- diamond cubic silicon, Au substitutional neighboring an interstitial Li atom, charge -1, spin 1/2, about C1 symmetry, nucleus: Li with 1 Au at 2.44 Å and 9 Si at 2.47 to 2.78 Å, part of the defect, 2.71 Å from the atom with the most spin: HSE06 hybrid DFT isotropic hyperfine constant a(⁷Li) -1.23 MHz, anisotropic ⁷Li hyperfine constant b (A∥ = a + 2b) 0.54 MHz, CQ(⁷Li) 0.14 MHz, Voronoi spin population of the atom 0.016 electrons, PAW-sphere p spin population of the atom 0.001 electrons